{"formula": "threefold oxygen vacancy next to both dopants in (Ti, Sc) co-doped HfO₂ at Δμ(O) = −1.6 eV", "xc": "VASP (HSE06 single points, Freysoldt)", "thermal trap depth of the first electron [eV]": 2.17, "U_eff [eV]": 0.639, "binding energy (BE) [eV]": 1.44}